Calculated properties

MgAg2SnTe3Se in Cm; PBE0 (remark: doubtful: it includes the strain energy of another functional's geometry); energy relative to the Cm order with 50% unlike pairs -0.425 meV/atom